DFT results

With DFT (r2SCAN), we obtain for Ba2Sr6Pt [Fm-3m] a volume of 52.6 Å^3/atom.